First-principles data

CO* on N/Ti-terminated TiN(100) by rev-vdW-DF2 => nearest-neighbour C_ads–Ti_surf distance 2.14 Å, length of the C–O bond in the adsorbed state 1.15 Å